Simulation summary

crystal & case & functional & remark & thermodynamic charge transition level ε(+1/0) referenced to the In$_{0.5}$Ga$_{0.5}$As valence band maximum [eV] \\
\hline
near-interface O vacancy at Al$_{2}$O$_{3}$ on cation-terminated In$_{0.5}$Ga$_{0.5}$As(001) & 5.8 Å into the amorphous Al2O3 from interface 2, the lower cation-terminated (001) face of In0.5Ga0.5As against Al2O3, at a site bonded to 3 Al & r²SCAN & one site in one model; one charge is only metastable; not converged with the cell's size; the same calculation in HSE06 missed its lab check & 0.36 \\